r²SCAN predicts that Rh3SnTe5 (P2/m) has a theoretical density of 8.33 g/cm^3, an energy relative to the most stable decomposition products of 4 meV per atom, a crystal binding energy relative to isolated atoms of 3.91 eV/atom and a N(E$_{F}$) of 0.38 per eV per atom. r²SCAN predicts that helium at an interstitial site (He$_\text{i}$) in Zr$_{4}$CuN$_{2}$ (Cmcm, No. 63) has a binding energy of a single interstitial He atom of -2.63 eV, a change in cell volume induced by one extra helium atom of 2.5 Å3 and a net spin moment change of the simulation cell after inserting one helium atom of 0.00 μ_B. r2SCAN+U with 5.5 eV on Ni predicts that the (120) ZnNi$_{9}$O$_{10}$ surface (P$\bar{1}$, No. 2) (on: anion, u: Ni 5.5) has an energy of adsorption E$_{ad}$ of H bound to an anion of 1.05 eV. PBEsol gives tetragonal DyNi2P2 (I4/mmm, no. 139) a theoretical density of 8.36 g/cm^3 and a N(E$_{F}$) of 0.31 per eV per atom. r²SCAN predicts that CsGeTaS5 (P-1) has a bulk modulus of 17 GPa. r2SCAN+rVV10 gives the (100) CrTe$_{5}$ surface (P2/m, No. 10) an E$_{vac}$ − E$_{F}$ of 5.25 eV. r²SCAN predicts that the (10$\bar{1}$1) GaTi$_{4}$N$_{3}$ surface (P6$_{3}$/mmc, No. 194) has a surface energy of 2.08 J/m². r²SCAN predicts that the (40$\bar{3}$) Lu$_{15}$GaO$_{16}$Se$_{8}$ surface (Cm, No. 8) has a surface energy of 0.73 J/m².